First-principles data

1. Ga3Ag8Ba3 (space group P-1): r2SCAN D(E) averaged from about 0.4 eV below to about 0.4 eV above EF 0.475 states/eV per atom